We ran r²SCAN on amorphous Si–Ba–O–N (35.7 at.% Si, 2.7 at.% Ba, 37 at.% O and 24.7 at.% N) (remark: a learned potential made the glass) and found that its low-frequency dielectric constant is 6.79.
When amorphous SiAsTe (atomic ratio Si:As:Te = 20:45:35) is calculated with r²SCAN (remark: a learned potential made the glass), the low-frequency dielectric constant is 15.3.